Computed values

crystal  case  functional  remark  electron barrier with polarization pointing away from the electrode minus that with it pointing toward the electrode [eV]
polar Pca2_1 Hf0.5Zr0.5O2(001) slab between two IrAl(110) electrodes held at the same potential  8 cation planes in the ordered alloy film, lattice mismatch taken up by straining the CsCl-type IrAl, sharp-interface monodomain model, polarization relative to the cubic fluorite parent  LDA on r2SCAN+rVV10 geometries  the same calculation in r2SCAN+rVV10 missed its lab check; includes any change in the interface's bonding  -0.27
wurtzite-type Ga0.67Sc0.33N(0001) capacitor with Al-terminated RuAl(001) electrodes at zero bias  8 cation layers thick, ordered alloy with zigzag minority-cation chains, CsCl-type RuAl strained to match the film, abrupt interfaces, single domain  PBEsol on r2SCAN+rVV10 geometries  the same calculation in r2SCAN+rVV10 missed its lab check; includes any change in the interface's bonding  0.19